Calculated properties

Crystal, Space group, Case, Theory, Remark, Substitution energy E_sub [eV]
PtPd3In4, R3, "Cu substituting for Pd, 1 in 12", MACE-MPA-0 (machine-learned potential), -, 1.21
CuH3NCl, "I213, no. 199", "oxygen replacing chlorine, sublattice concentration 1/8", HSE, -, 2.91
beta-InSe, -, "iridium replacing indium, sublattice concentration 1/16", r2SCAN+D3(BJ), doubtful, 3.03
HfZrPd2Cu2Al2, "P-4m2, no. 115", "gallium replacing aluminum (site 1 of 2), sublattice concentration 1/8", PET-MAD-S 1.6 (machine-learned potential), -, 0.32